Simulation summary

- zinc-blende AlAs (F-43m), Ag migration by the interstitial mechanism, path: the lowest for long-range travel, charge +1: r2SCAN meta-GGA (remark: a rival form or path lies close; not checked against measurements) migration volume (positive if pressure raises the barrier) 4.4 Å³, slope of the migration barrier with tensile biaxial strain in the (001) plane -22 meV/%, slope of the migration barrier with tensile strain under uniaxial stress along [110] (minimum over orientations) -23 meV/%, slope of the migration barrier with tensile strain under uniaxial stress along [110] (maximum over orientations) 1 meV/%